Calculated properties

Within DFT-PBEsol, the (100) facet of tetragonal ZrNbN [P4/nmm] (thickness t = 4.9 Å) (remark: doubtful) is found to have a D(E) averaged from about 0.2 eV below to about 0.2 eV above E_F of 0.664 states/eV per atom.